First-principles data

[PBEsol + dilute-defect thermodynamics] TiSi (space group Pnma, no. 62), one excess Ti atom, Si-site kick-out, with the displaced Si kept in the cell (remark: not checked against measurements; it's magnetic in only some functionals): effective E_f of the defect in stoichiometric material at low T = 5.82 eV
[PBEsol + dilute-defect thermodynamics] NiSi2 (space group Fm-3m), added Si atom, having taken the site of one Ni, which it pushed off (remark: not checked against measurements; the real crystal may never be dilute in its defects): effective E_f of the defect in stoichiometric material at low T = 3.77 eV